Simulation summary

When GaPO3S in P1 (evaluated at temperature T = 600 K) is calculated with r²SCAN, the ω at 90% κph accumulation (100 nm grains) is 140 cm^-1.
When SnAl2Ag2S6 in C2/m (evaluated at temperature T = 300 K) is calculated with r²SCAN, the ω at 50% κph accumulation (100 nm grains) is 80 cm^-1 and the ω at 90% κph accumulation (100 nm grains) is 215 cm^-1.
When ZnS2O7 in P-1 (evaluated at temperature T = 300 K) is calculated with r²SCAN, the ω at 90% κph accumulation (100 nm grains) is 169 cm^-1.
We ran r²SCAN+rVV10 on In2MnBiS6 in P21/m (evaluated at temperature T = 300 K) and found that its ω at 50% κph accumulation (100 nm grains) is 42 cm^-1 and its ω at 90% κph accumulation (100 nm grains) is 151 cm^-1.
When VSrKO4 in P212121 (evaluated at temperature T = 600 K) is calculated with r²SCAN, the ω at 90% κph accumulation (100 nm grains) is 391 cm^-1.
We ran r²SCAN+rVV10 on Bi4Au3Ce3 in I-43d (evaluated at temperature T = 600 K) and found that its ω at 50% κph accumulation (100 nm grains) is 27 cm^-1 and its ω at 90% κph accumulation (100 nm grains) is 56 cm^-1.
When o-P2O5 (evaluated at temperature T = 600 K) is calculated with r²SCAN, the ω at 90% κph accumulation (100 nm grains) is 537 cm^-1.
We ran r²SCAN on MgOHF in Pnma (evaluated at temperature T = 300 K) and found that its ω at 50% κph accumulation (100 nm grains) is 146 cm^-1.
We ran r²SCAN on Nd2Cu(SO4)2(TeO3)2 in P-1 (at 300 K) and found that its ω at 90% κph accumulation (100 nm grains) is 246 cm^-1.
We ran r²SCAN on cubic Mg3P2 (evaluated at temperature T = 300 K) and found that its ω at 50% κph accumulation (100 nm grains) is 75 cm^-1 and its ω at 90% κph accumulation (100 nm grains) is 175 cm^-1.
We ran r²SCAN on ZrNbP3O12 in R3c (evaluated at temperature T = 300 K) and found that its ω at 50% κph accumulation (100 nm grains) is 100 cm^-1 and its ω at 90% κph accumulation (100 nm grains) is 285 cm^-1.